* tetragonal molybdenum digermanide, silver at the germanium position, 1 in 18: r²SCAN+SOC density of states within about 0.4 eV of the Fermi energy 0.356 states/eV per atom
* CoV₂S₄ (space group C2/m, No. 12): HSE density of states within about 0.4 eV of the Fermi energy 0.332 states/eV per atom
* Y2Sc2CSn2 (space group I4/mmm), (100) surface, 11.2 Å film: HSE workfunction 3.47 eV
* YMn2Ga2C (space group P4/mmm), neutral Y interstitial, 24-atom cell: r²SCAN largest displacement magnitude among host-lattice atoms 1.126 Å
* VNi₆Ge₆ (space group P6/mmm, No. 191): GGA-PBEsol elastic stiffness constant C13 111.3 GPa, elastic stiffness constant C33 376.9 GPa, elastic stiffness constant C44 77.95 GPa, maximum local spin moment 1.488 Bohr magnetons, Poisson's ratio (Voigt–Reuss–Hill average) 0.299, longitudinal wave velocity of the polycrystalline aggregate 5.703 km/s
* ZrS₂Br₂ (space group P1̄, No. 2), sheet, 2 layers: r²SCAN+D3(BJ)-ATM energy of cleavage 0.19 J/m²
* Y₂IrIn (space group P4/mmm, No. 123): r²SCAN density of states within about 0.4 eV of the Fermi energy 0.526 states/eV per atom
* Zn₃Al (space group P4/mmm, No. 123), neutral aluminum vacancy, 32-atom cell: BLYP density of states within about 0.4 eV of the Fermi energy 0.282 states/eV per atom
* Mo₄S₃Te₅ (space group Cm, No. 8): rev-vdW-DF2 (remark: doubtful: the gap is so narrow that the bands may be inverted) conduction-band effective mass 0.65 m_e
* SnGe₆ (space group Imm2, No. 44), aluminum at the germanium position (site 2 of 7), 1 in 24: r²SCAN length of lattice vector a 4.098 Å, lattice parameter b 28.86 Å, c lattice constant 5.804 Å, ⟨dNN⟩ (dopant site, 4-fold coordination) 2.471 Å, per-atom volume change ΔV/V0 0.165 %
* ScCoZn (space group P31m, No. 157): HSE density of states within about 0.4 eV of the Fermi energy 0.533 states/eV per atom
* K₂TeBr₄I₂ (space group C2/m, No. 12), (0 0 1) surface, 6.4 Å film: HSE surface energy σ 0.04 J/m²
* pyrite-type ruthenium disulfide (space group Pa3̄, No. 205), (1 1 0) surface, 7.9 Å film: GGA-PBEsol electron affinity 4.70 eV
* La₂CuZnSi₂ (space group P6̄m2, No. 187), (112̄0) surface, 6.2 Å film: HSE workfunction 3.60 eV
* SnGe (space group P6₃/mmc, No. 194), (101̄1) surface, 10.9 Å film, hydrogen-capped: r²SCAN surface energy referenced to the bulk and molecular H₂ 0.417 J/m²
* Pt₂NiCuAl₆ (space group P3m1, No. 156), germanium at the aluminum position (next to 3 Cu and 3 Pt), 1 in 24: r²SCAN ΔE_sub 1.51 eV
* BaGeP₂ (space group I4̄2d, No. 122): GGA-PBEsol (remark: without LO-TO splitting) highest Γ-point phonon frequency 370 cm^-1
* elpasolite K₂NaCrF₆, (1 1 0) surface, 5.8 Å film: DFT-LDA (remark: doubtful: it includes the strain energy of another functional's geometry) surface energy σ 0.56 J/m²
* In6GaSn2 (space group C2/m), (100) surface, 12.4 Å film: HSE (remark: doubtful: it includes the strain energy of another functional's geometry) surface energy σ 0.44 J/m²
* Mo₇Ni (space group Im3̄m, No. 229), cobalt at the nickel position, 1 in 4: GGA-PBEsol density of states within about 0.4 eV of the Fermi energy 0.905 states/eV per atom, spin polarization ratio near the Fermi energy -2.60 %, maximum local spin moment 1.252 Bohr magnetons
* SmRu₂Si₂ (space group I4/mmm, No. 139), (1 0 0) surface, 4.2 Å film: MACE-MPA-0 (machine-learned potential) surface energy σ 1.77 J/m²
* Sn₂OFBr (space group Cmme, No. 67), (1 1 0) surface, 7.7 Å film: HISS IP 5.88 eV
* KRhSeS (space group C2/m): PBEsol+DMFT largest local d moment surviving at long times in the paramagnet 0.032 Bohr magnetons, maximum equal-time d-shell moment 1.162 Bohr magnetons
* BaCaAs₂ (space group P6̄m2, No. 187), (112̄0) surface, 7.1 Å film: PET-OMAD-S (machine-learned potential) (remark: doubtful: the cells may differ in a second way, such as a distortion that only some of them made, so their differences needn't come from the stated change) surface energy σ 0.70 J/m²
* GeClBr (space group Pmn2₁, No. 31), gold at the germanium position, 1 in 8: HSE computed maximum gap around the Fermi energy 2.507 eV, computed energy gap between occupied and unoccupied states 0.000 eV
* Ba₂CdB₂O₆ (space group C2/m, No. 12), (1 0 0) surface, 12.7 Å film: r²SCAN+D3(BJ)+SOC electron affinity 1.06 eV
* TiIrZn₂ (space group F4̄3m, No. 216), (1 1 0) surface, 12.9 Å film: r²SCAN (remark: doubtful: the cells may differ in a second way, such as a distortion that only some of them made, so their differences needn't come from the stated change) surface energy σ 1.67 J/m²
* Zr₂BN (space group Cmcm, No. 63), (1 0 0) surface, 8.3 Å film: HISS (remark: doubtful: it includes the strain energy of another functional's geometry) surface energy σ 2.89 J/m²
* Au₂Sn₂Sb (space group Cmc2₁, No. 36), lead at the tin position (next to 3 Au and 1 Sb), 1 in 12: GGA-PBEsol ΔE_sub 0.23 eV
* HgBiAs (space group R3m, No. 160), (112̄0) surface, 6.0 Å film: GGA-PBEsol average nearest-neighbor distance 2.809 Å, slab thickness between the outermost nuclei 4.829 Å, minimum distance between any two atoms 2.678 Å
* LiZnCl3 (space group Cmc21), Cu substituting for Zn, 1 in 6: PBEsol+D3(BJ) (remark: doubtful: it includes the strain energy of another functional's geometry) ΔE_sub 2.52 eV
* RaAs₂O₆ (space group P3̄1m, No. 162), (101̄1) surface, 10.4 Å film: GGA-PBEsol (remark: doubtful: the cell isn't fully relaxed) IP 6.68 eV